Computed values

B4As3P (P-43m) | HSE (remark: doubtful: it includes the strain energy of another functional's geometry) | energy of mixing from BP and BAs in the F-43m structure 11.55 meV/atom